Calculations on one impact of a neutral 25 eV He atom on pristine W(100) (normal impact, in-plane distance from the aim point 1.63 Å for outermost-layer W and 1.06 Å for W at depth 1.5 Å, sample at 0 K, depths referenced to the topmost host atom, negative outward) with r²SCAN molecular dynamics (remark: one trajectory, not a mean) yield a kinetic energy of the projectile (at 0.4 fs) of 24.95 eV, a kinetic energy of the projectile (at 2.3 fs) of 24.83 eV, a kinetic energy of the projectile (at 4.1 fs) of 24.53 eV, a kinetic energy of the projectile (at 6 fs) of 23.82 eV, a kinetic energy of the projectile (at 8 fs) of 22.28 eV and a kinetic energy of the projectile (at 10 fs) of 20.29 eV.
Calculations on an yttrium substitutional on cobalt (YCo) in cobalt disilicide (CoSi2) (space group No. 225) (element-rich limits at μi = μi(pure element) or where a vacancy formation energy reaches zero, other compounds neglected) with optB86b-vdW on r²SCAN geometries (remark: not checked against measurements) yield a solution energy (Co-rich, Y from bulk Y) of 3.83 eV and a solution energy (Si-rich, Y from bulk Y) of 2.49 eV.
With HSE06, we obtain for a silver interstitial defect (Ag_{i}) in B-diniobium pentoxide (remark: a lower state may be missing; less sure for a partly filled d or f shell; an unsure finite-size correction; a charge may not be stable; the host's gap is unsure; this method missed its lab check) a transition level above valence band (+5/+4) of 0.54 eV and a transition level below conduction band (+5/+4) of 3.54 eV.
With r²SCAN with HSE06 band edges, we obtain for a platinum substitutional on niobium (PtNb) in ferroelectric lithium metaniobate (space group No. 161) (remark: a charge may not be stable; the carriers may be the host's own; a further charge may be stable) a highest stable charge of 5 e.
With RPBE//rev-vdW-DF2, we obtain for dissociation of adsorbed Mo(CO)6 into adsorbed Mo(CO)5 and CO on the Si-terminated (112) surface of tetragonal MoSi2 carrying 4.8 CH3 per nm² (lateral cell area: 1.65 nm²) (remark: the surface itself rearranges; the layer rearranges into a higher form than its reference, and a lower one may exist; it binds differently on the clean surface) an energy of the transition state less that on the clean surface, both relative to the gas of 3.17 eV.
Calculations on monolayer H-MoTe2 on a polar monolayer of α-In2Se3-type Ga2Te3 (2×2 on √3×√3 cells, rotated by 30°, the polar layer strained to fit, the polar layer's dipole towards H-MoTe2, which lies on its fourfold side) with optB86b-vdW (remark: not checked against measurements; rough, as the gap is nearly or fully closed; sensitive to the choice of valence shells) yield an interlayer binding energy of 18.01 meV/Å² and an interlayer spacing between the facing atomic planes of 3.760 Å.
With LAK on r²SCAN geometries, we obtain for an O atom (of a hydroxyl; neighbours Ga at 2.05 Å (which has 6 O), Ga at 2.12 Å (5 O), In at 2.25 Å (5 O); H at 0.972 Å; 0.97 Å from the defect) at an O vacancy holding two H (charge +2; as one H on metal and a hydroxyl; the missing O was bonded to 2 In and 2 Ga; nearest metals Ga at 1.9 Å, Ga at 2.4 Å, In at 2.5 Å, In at 3.0 Å and In at 3.4 Å) in amorphous oxide with a metal composition of In:Ga:Zn = 2:3:1 (remark: such values missed their lab check; a learned potential made the glass) a quadrupole coupling C_Q of ¹⁷O of -5.59 MHz and a field-gradient asymmetry η of 0.50.
Calculations on the gas-phase proton-transfer reaction InCl3 + CH3SH → In(CH3S)Cl2 + HCl with transition-state theory with Eckart tunneling on r²SCAN-D4//ωB97X-D3(BJ) (remark: the same calculation in ωB97M-V missed its lab check on rates) yield a log10 of the rate constant in cm³ molecule⁻¹ s⁻¹ (100 °C, high-pressure limit) of -12.2, a log10 of the rate constant in cm³ molecule⁻¹ s⁻¹ (200 °C, high-pressure limit) of -12.0, a log10 of the rate constant in cm³ molecule⁻¹ s⁻¹ (300 °C, high-pressure limit) of -12.2 and a log10 of the rate constant in cm³ molecule⁻¹ s⁻¹ (400 °C, high-pressure limit) of -12.4.